At the EAM (force field) level, W5Ta (Cmmm, orthorhombic) (at 6 GPa) shows a softest optical mode frequency at q = 0 (negative if unstable) of 123.0 cm-1.
At the PET-OMAD-S (machine-learned potential) level, ZrMg2O4 (Imma, orthorhombic) shows a softest optical mode frequency at q = 0 (negative if unstable) of 90.29 cm-1, an average lattice thermal conductivity at 300 K of 13.15 W m-1 K-1 and an isotropic average of the lattice thermal conductivity tensor at 300 K in the absence of isotopic disorder of 13.49 W m-1 K-1.
At the r2SCAN meta-GGA level, perovskite ScGdO3 (-2% uniaxial strain along [001]) shows a softest optical mode frequency at q = 0 (negative if unstable) of 85.94 cm-1.
According to DFT (PBEsol), orthorhombic ZnGeN2 (Pna21) has a softest optical mode frequency at q = 0 (negative if unstable) of 126.4 cm-1, a one-third of the trace of the high-frequency dielectric tensor of 6.057 and a static refractive index n(0) averaged over directions of 2.461. In the lab, ZnGeN2 (Pna21) shows a refractive index of 2.34 (film, at 632.8 nm, in the basal plane, TM guided mode, assumed to be n_y).
According to PET-MAD-S 1.6+D3(BJ) (machine-learned potential), Cd2SiTe4 (I-42m) has a softest optical mode frequency at q = 0 (negative if unstable) of 41.05 cm-1.
At the PBEsol+D3(BJ)-ATM level, Mg4TeSe3 (Pm-3m, cubic) (+1% biaxial strain in the (111) plane) shows a softest optical mode frequency at q = 0 (negative if unstable) of 49.86 cm-1.
According to optB88-vdW, β-GaS (P63/mmc, hexagonal) has a softest optical mode frequency at q = 0 (negative if unstable) of 35.59 cm-1.
At the N12 level, ZnCsRbO2 (I4mm, tetragonal) shows a softest optical mode frequency at q = 0 (negative if unstable) of 54.52 cm-1.
At the DFT (PBEsol) level, AlGa2As3 (P3m1, trigonal) (at 2 GPa) shows a softest optical mode frequency at q = 0 (negative if unstable) of 54.51 cm-1, an average lattice thermal conductivity at 300 K of 33.31 W m-1 K-1, a lattice thermal conductivity κ_⊥ (normal to c) at 300 K of 35.71 W m-1 K-1 and an isotropic average of the lattice thermal conductivity tensor at 300 K in the absence of isotopic disorder of 33.78 W m-1 K-1.
At the r2SCAN meta-GGA level, InKTe2 (I-4m2, tetragonal) shows a softest optical mode frequency at q = 0 (negative if unstable) of 51.32 cm-1, an average lattice thermal conductivity at 300 K of 1.205 W m-1 K-1, a lattice thermal conductivity κ_⊥ (normal to c) at 300 K of 1.485 W m-1 K-1, a lattice contribution to the c-axis thermal conductivity at 300 K of 0.646 W m-1 K-1 and an isotropic average of the lattice thermal conductivity tensor at 300 K in the absence of isotopic disorder of 1.213 W m-1 K-1.
At the SevenNet-0 (machine-learned potential) level, Ag2CuMg4 (R-3m, rhombohedral) shows a softest optical mode frequency at q = 0 (negative if unstable) of 52.90 cm-1.
At the DFT (PBEsol) level, VInO2 (R-3m, rhombohedral) (+4.5% shear strain between [0001] and [1-100]) shows a softest optical mode frequency at q = 0 (negative if unstable) of 50.34 cm-1.
According to PET-MAD-S 1.6 (machine-learned potential), Ga3PN2 (Cmc21, orthorhombic) (on the lattice of Ga3AsN2) has a softest optical mode frequency at q = 0 (negative if unstable) of 109.9 cm-1.
At the PET-OMAD-S (machine-learned potential) level, Sc4PSe3 (Pm-3m, cubic) (+2% biaxial strain in the (111) plane) shows a softest optical mode frequency at q = 0 (negative if unstable) of 80.38 cm-1.
At the r2SCAN meta-GGA level, Hg2Cd3S4Te (Imm2, orthorhombic) (+3% biaxial strain in the (100) plane, other dimensions held) shows a softest optical mode frequency at q = 0 (negative if unstable) of 14.76 cm-1.
According to rVV10, WNbSe4 (P2/m, monoclinic) (on the lattice of NbWS4) has a softest optical mode frequency at q = 0 (negative if unstable) of -33.05 cm-1.
At the rVV10 level, TiSO (P21212, orthorhombic) shows a softest optical mode frequency at q = 0 (negative if unstable) of 63.69 cm-1.
According to DFT (PBEsol), AlIn2N3 (P3m1, trigonal) (-3% biaxial strain in the (0001) plane) has a softest optical mode frequency at q = 0 (negative if unstable) of 62.37 cm-1, an average lattice thermal conductivity at 300 K of 67.31 W m-1 K-1, a lattice thermal conductivity κ_⊥ (normal to c) at 300 K of 78.02 W m-1 K-1, a lattice contribution to the c-axis thermal conductivity at 300 K of 45.88 W m-1 K-1 and an isotropic average of the lattice thermal conductivity tensor at 300 K in the absence of isotopic disorder of 67.75 W m-1 K-1.
According to BEEF-vdW, NbYO4 (F-43m, cubic) has a softest optical mode frequency at q = 0 (negative if unstable) of 42.67 cm-1.
According to r2SCAN meta-GGA, Al2GaBP4 (R3m, rhombohedral) (-2.4% biaxial strain in the (0001) plane) has a softest optical mode frequency at q = 0 (negative if unstable) of 79.49 cm-1, a one-third of the trace of the high-frequency dielectric tensor of 8.588 and a static refractive index n(0) averaged over directions of 2.930.
According to r2SCAN meta-GGA, SnInZn (P4/nmm, tetragonal) (on the lattice of ZnInGa) has a softest optical mode frequency at q = 0 (negative if unstable) of -55.14 cm-1.
According to HSE06 hybrid DFT, Al2ZnW (I-4m2, tetragonal) (at 10 GPa) has a softest optical mode frequency at q = 0 (negative if unstable) of 155.1 cm-1.
At the r2SCAN meta-GGA level, AgLaSi (I41md, tetragonal) (-2.4% biaxial strain in the (001) plane) shows a softest optical mode frequency at q = 0 (negative if unstable) of 74.71 cm-1.
At the r²SCAN+D3(BJ) level, Ti2HfS6 (P-31m, trigonal) (-1.5% biaxial strain in the (0001) plane, other dimensions held) shows a softest optical mode frequency at q = 0 (negative if unstable) of 74.73 cm-1.
At the r²SCAN+D3(BJ) level, VMgPO2F8 (Cm, monoclinic) shows a softest optical mode frequency at q = 0 (negative if unstable) of 34.03 cm-1.
At the r2SCAN meta-GGA level, Zn2MgF6 (P-31m, trigonal) (at 12 GPa) shows a softest optical mode frequency at q = 0 (negative if unstable) of 45.42 cm-1, a one-third of the trace of the high-frequency dielectric tensor of 2.294 and a static refractive index n(0) averaged over directions of 1.514.
According to r2SCAN meta-GGA, CuPt2W (P4/mmm, tetragonal) (-0.75% biaxial strain in the (100) plane) has a softest optical mode frequency at q = 0 (negative if unstable) of 100.7 cm-1.
At the PET-MAD-S 1.6 (machine-learned potential) level, PbAu3Ba2 (Pmm2, orthorhombic) shows a softest optical mode frequency at q = 0 (negative if unstable) of 37.15 cm-1.
At the SevenNet-0 (machine-learned potential) level, NiZr2Hf (P4/mmm, tetragonal) (on the lattice of HfZr2Pd) shows a softest optical mode frequency at q = 0 (negative if unstable) of 66.63 cm-1.
According to HSE06 hybrid DFT, PbCdF6 (R-3, rhombohedral) (on the lattice of MgPbF6) has a softest optical mode frequency at q = 0 (negative if unstable) of 96.43 cm-1.
According to r²SCAN+D3(BJ), 1T-TaS2 (+3.6% uniaxial strain along [11-20], other dimensions held) has a softest optical mode frequency at q = 0 (negative if unstable) of 207.3 cm-1.
At the DFT (PBEsol) level, Zn2MgO3 (I-4m2, tetragonal) (at 5 GPa) shows a softest optical mode frequency at q = 0 (negative if unstable) of 113.4 cm-1.